## Al2 Ir1 (Pmmm)
DFT (r2SCAN) results
energy of formation: -0.7 eV/atom